Compound  Symmetry  System  Theory  Enthalpy of formation [eV atom⁻¹]  measured
Na3Ge3AsP2  R3m  -  r2SCAN  -0.33  -
As1 Ca1 H2 Ni1  Immm  -  r2SCAN  -0.53  -
Al1 Br1 Se1  Pnma  -  r2SCAN+rVV10  -1.13  -
Nb1 Sb1 Tc2  Fm$\bar{3}$m  -  r2SCAN  -0.26  -
Au1 Sc1 Si1  F$\bar{4}$3m  -  r2SCAN  -0.73  -
Rb2KNaO2  Ibam  -  r2SCAN+rVV10  -1.20  -
K2BaMo2O8  R-3m  -  r2SCAN  -2.51  -
Ba3Sr2Ge3  I-42m  -  r2SCAN  -0.63  -
Ca2 I1 Os1 Si1  R3m  -  r2SCAN  -0.86  -
Au3 Ca1 Pt2  P6/mmm  -  r2SCAN  -0.44  -
Cs2 F6 In1 Li1  Fm$\bar{3}$m  -  r2SCAN  -3.00  -
Ca1 Ge2 Y2 Zn4  P$\bar{3}$m1  -  r2SCAN  -0.58  -
calcite-type GaBO$_{3}$  R$\bar{3}$c  -  HSE06  -2.23  -
double perovskite LiSr2ReO6  Fm-3m  -  r2SCAN  -2.57  -
Ba3 Ir2 Sr1  P$\bar{3}$m1  -  r2SCAN  -0.12  -
LaPt2Cd2  I4/mmm  -  r2SCAN  -0.79  -
Ba1 Cr2 K2 O8  R$\bar{3}$m  -  r2SCAN  -2.37  -
Y2O3  R-3c  -  PBEsol  -3.60  Y2O3 (Ia-3): formation enthalpy = -1905.3 kJ/mol (298 K)
Au7 Cd6 Ta2  I4/mmm  nonmagnetic calculation  r2SCAN+rVV10  -0.15  -
B2 LuPd  -  -  r2SCAN  -0.94  -
H3 Y2  P4$_{2}$/mcm  -  r2SCAN  -0.69  -
F2 Nb2 O6 Zr1  Cmm2  -  r2SCAN  -3.18  -
Li4 Ni1 Si2 Zn1  P$\bar{4}$m2  -  PBE  -0.34  -
Ba2ZnO2Br2  C2/m  -  r2SCAN+rVV10  -2.43  -
colquiriite LiCaAlF$_{6}$  -  -  r2SCAN  -3.87  -
Cs2GeO3  Cmcm  -  r2SCAN+rVV10  -1.92  -
SnO2  C2/m  -  r2SCAN  -1.80  SnO2 (rutile, P42/mnm): formation enthalpy = -138.8 kcal/mol
LaGeSbO6  P312  -  r2SCAN  -2.36  -
Ge1 Li4 O6 Ti1  Cm  -  r2SCAN  -2.46  -
CaPd3B  Pm-3m  -  r2SCAN  -0.56  -
Be9 N1  R$\bar{3}$m  -  r2SCAN  -0.02  -
La1 Na1 Se2  R$\bar{3}$m  -  r2SCAN+rVV10  -2.01  -